Calculated properties

monoclinic HfO₂ (P2₁/c), Nb-vacancy pair (Nb_Hf–v_O), charge -2, spin 1/2, on the O site with 4 Hf at a mean 2.20 Å, about C1 symmetry by PBEsol on HSE06 geometries → total spin population on the Hf atoms 0.11 electrons, total spin population on the Nb atoms 0.65 electrons, total spin population on the O atoms 0.24 electrons
hydroxylated (001) surface of anatase TiO₂ with 4.7 terminal OH groups per nm², Ti atom (in F2HOTi; bonded to 2 F and O, and to 2 O of the surface) of the adsorbed product of the step O-TiF3* + H2O → O-TiF2(OH)* + HF (earlier: TiF4 binds at O-H and loses F as HF), coverage 0.78 per nm² by r²SCAN on r²SCAN+rVV10 geometries (remark: the real surface's full reconstruction is left out; the product may have lower forms; less sure, as electrons probably drifted into a level that the hole pulls down) → net Bader charge of the core-ionized titanium atom, core-hole charge included 2.18 e, gain in QTAIM electron population of the adsorbate due to the core hole (exaggerates the charge transfer) 0.68
OH-terminated α-cristobalite SiO₂(101) with 4.9 OH nm⁻² as single silanols, reaction Ge-O-H* + SiH(NMe2)3 → Ge-O-SiH(NMe2)2* + HNMe2 (next cycle's ligand exchange; following O-H* + GeCl4 → O-GeCl3* + HCl and then O-GeCl3* + H2O → O-GeCl2(OH)* + HCl and then O-GeCl2(OH)* + H2O → O-GeCl(OH)2* + HCl and then O-GeCl(OH)2* + H2O → O-Ge(OH)3* + HCl; the grafted Ge is bonded to one O of the surface), 1.63 nm² cell by r²SCAN+rVV10 → newly formed Si–O bond distance in the final state 1.65 Å
amorphous Ga-Zn oxide (Ga:Zn = 1:5), O atom (bonded to 1 Ga and 3 Zn; 3.14 Å from the defect) at an O vacancy holding one H (charge -1; as H on metal; the missing O was bonded to 4 Zn; nearest metals Zn at 1.9 Å, Zn at 2.0 Å, Zn at 2.1 Å, Zn at 2.2 Å and Zn at 3.4 Å) by r2SCAN meta-GGA (remark: such values missed their lab check; a learned potential made the glass; it may ionize in a larger cell; metals trap two of the electrons, and in HSE06 such forms are almost never as stable as charge +1) → nuclear quadrupole coupling constant C_Q of ¹⁷O 2.36 MHz, asymmetry parameter of the nuclear quadrupole interaction 0.55
chd adsorbed on Mo/Si-terminated tetragonal MoSi2(110), chd: 1,3-cyclohexadiene by detailed balance with unit sticking on rev-vdW-DF2 (remark: this method missed its lab check on binding energies) → common logarithm of the desorption rate coefficient k_des in s⁻¹ at 200 °C -1.7, common logarithm of the desorption rate coefficient k_des in s⁻¹ at 300 °C 1.8, common logarithm of the desorption rate coefficient k_des in s⁻¹ at 400 °C 4.3
reaction RuO(cymene)* → Ru(cymene)* + O* on Ru(10-15) precovered with 8.9 O per nm², 1.69 nm² cell, cymene: p-cymene by rev-vdW-DF2 (remark: this method missed its lab check on clean surfaces' barriers; the layer rearranges into a higher form than its reference, and a lower one may exist; the layer has a lower arrangement that the search missed; the search may have missed a lower arrangement of the layer) → activation energy from the adsorbed reactant 0.22 eV
an O vacancy near the interface of SiO2 on Ge(001), 0.7 Å into the amorphous SiO2 from interface 2, at a site bonded to 1 Ge + 1 Si, Fermi level at the VBM of Ge, against O2 molecules by r2SCAN meta-GGA (remark: one site in one model; not checked against measurements) → E_form(q = +2) 6.50 eV, E_form(q = +1) 5.99 eV, E_form(q = 0) 4.19 eV
the aqueous equilibrium [Ge(OH)6]²⁻ + C2H4O3 ⇌ [Ge(C2H2O3)(OH)4]²⁻ + 2 H2O, ligand, in any protonation state: glycolate by r²SCAN-D4/SMD//B3LYP-D4 with no outer waters (remark: not checked against measurements, and ωB97M-V/SMD's mean absolute error on binding constants is 9.3 log units) → log K at 25 °C 15.2
CoSi (P2₁3), B20 structure, in tension along [111], other stresses relaxed by RPBE → true stress at 1% tensile strain 2.85 GPa, true stress at 2.5% tensile strain 6.76 GPa, true stress at 5% tensile strain 12.3 GPa, true stress at 7.5% tensile strain 17.0 GPa, true stress at 10% tensile strain 20.5 GPa, true stress at 12.5% tensile strain 23.2 GPa
step CH₃CH₂OH* → CH₃CH₂O* + H* on hfac-precovered Rh(111) (1.3 hfac/nm²), 1.57 nm² cell, hfac: hexafluoroacetylacetonate by harmonic transition-state theory on rev-vdW-DF2 (remark: this method missed its lab check on clean surfaces' barriers) → log10 k_fwd (s⁻¹) at 200 °C 3.4, log10 k_fwd (s⁻¹) at 300 °C 5.1, log10 k_fwd (s⁻¹) at 400 °C 6.3, log10 of the reverse rate constant in s⁻¹ at 300 °C, per site at unit coverages 4.0
AlN(0001) with 3/4 ML of F (1 ML = one per top-layer Al atom), C atom (bonded to 3 H and N; C-N 1.52 Å) of intact adsorbed SiMe3(NMe2), coverage 1.00 per nm² by HSE06 ΔSCF on r²SCAN+rVV10 geometries (remark: its lab check passed, but had no case like this; the slab has an unscreened polarization field; the slab's own field lowers the top's lines by roughly 0.55 eV against the substrate's; a bond of the surface opens) → E_B(C 1s) (adsorbate-free surface E_vac = 0, calibrated to one experimental line) 290.95 eV
sinoite (Si₂N₂O), Cr atom occupying a Si lattice site, charge +1, spin 1/2, about C1 symmetry, nucleus: N with 1 Cr at 1.75 Å and 2 Si at 1.77 Å, 1.75 Å from the atom with the most spin by r²SCAN on HSE06 geometries → quadrupolar coupling constant C_Q for nitrogen-14 0.41 MHz, net spin within the atom's Voronoi cell -0.067 electrons
gaseous CrO(OH)Cl2I by r²SCAN-D4//ωB97X-D3(BJ) (remark: the singlet is spin-contaminated, so the true gap may be twice this; hybrids probably favor this open-shell state too much) → relative energy of the singlet (triplet taken as zero) 0.6 kJ mol⁻¹
zinc-blende CdTe (F-43m), interstitial O by DD-RSH-CAM (remark: a lower state may be missing; spin-orbit coupling matters here, and is left out; this method missed its lab check) → (0/-2) transition level above the valence band 1.52 eV, (0/-2) transition level below the conduction band 0.44 eV
α-Al₂O₃, C-H pair (C_O–Hᵢ), net spin 0 μB at charge +3 and 1 μB at charge +2, in a metastable form at charge +2 by DD-r²SCAN (remark: it has rearranged away from the named sites; one charge is never the lowest (negative U); such values missed their lab check) → vertical emission energy for radiative electron capture at charge state +3 2.02 eV, vertical photoionization energy for electron emission from charge state +2 9.70 eV, vertical emission energy for radiative hole capture at charge state +2 0.45 eV, vertical excitation energy from the VBM to the defect level, initial charge state +3 8.13 eV
Si–Si bond rupture by HF in an aqueous medium for silicon modeled as SiH₃-SiH₃, no further explicit waters, etchant at 1 mol/L, direct path with no adduct by DLPNO-CCSD(T)/CBS//B3LYP-D4 plus ωB97M-V/SMD solvation (remark: this method missed its lab check) → effective activation Gibbs energy at 25 °C (maximum rise above the lowest preceding minimum, reactants included) 200.9 kJ mol⁻¹, log10 of the pseudo-first-order Eyring rate constant per bond in s⁻¹ at 25 °C and 1 mol/L etchant -22.4